HSE predicts that La4Y4Sc (space group I4/mmm) (remark: doubtful: it includes the strain energy of another functional's geometry) has a formation energy of 0.1 eV per atom. GGA-PBEsol gives La3Ru2Zn9 (space group C2/m) a density of states within about 0.4 eV of the Fermi energy of 0.623 states/eV per atom.